{"formula": "amorphous indium gallium zinc oxide with an atomic ratio of In:Ga:Zn = 1:1:2", "case": "Zn atom (bonded to 4 O; 3.47 Å from the defect) at interstitial H (charge +1; as a hydroxyl; nearest metals Ga at 2.5 Å, In at 2.6 Å, In at 2.7 Å, Ga at 2.9 Å and Zn at 3.0 Å)", "xc": "r²SCAN", "remark": "not checked against measurements; a learned potential made the glass; without the cell's charged background, about 0.2 eV higher per unit of positive charge; with the core hole its sign may differ", "initial-state ΔBE(Zn 1s) vs. the Zn mean in the defect-free film [eV]": -0.42, "Zn 1s binding energy shift in the initial-state approximation, relative to the same atom without the defect [eV]": 0.01}
{"formula": "vapor-phase ligand metathesis of WOF4 with In(CH3)3 giving WO(CH3)F3 and In(CH3)2F", "xc": "r²SCAN-D4//ωB97X-D3(BJ)", "remark": "not checked against measurements", "reaction enthalpy ΔHr (298 K) [kJ/mol]": 18.9}
{"formula": "amorphous AlOF", "case": "ligand transfer F* + CCl4 → Cl* + CFCl3, which hands Cl to a top Al atom (originally bonded to 4 F and 2 O), 1.39 nm² cell", "xc": "r²SCAN+rVV10", "remark": "one site of one small amorphous model; the starting site has a lower form", "new Cl–Al bond length in the product [Å]": 2.60}
{"formula": "interstitial B at the Σ5 (310)[001] symmetric tilt grain boundary in fcc Cu", "case": "B boundary coverage Γ = 1/(0.20 nm²), extension normal to the boundary at 0 K with the in-plane lattice clamped, bicrystal with 40 sites, least width 3.6 Å and 12 Å between adjacent boundaries, its length with clean boundaries defining zero strain", "xc": "r²SCAN", "most-stretched Cu–Cu bond length at peak stress [Å]": 4.12, "R_void,max at the highest stress, to the nearest nuclear center [Å]": 2.2, "largest lateral relative displacement of neighbouring atom pairs at maximum stress [Å]": 0.5}